DFT results

| formula | symmetry | functional | conduction-band effective mass normal to the (001) plane [mₑ] | electron effective mass me* along the a direction [mₑ] | electron effective mass along b [mₑ] |
|---|---|---|---|---|---|
| Sr2PtHfO6 | P2_1/c | r2SCAN meta-GGA | 0.45 | 0.67 | 0.68 |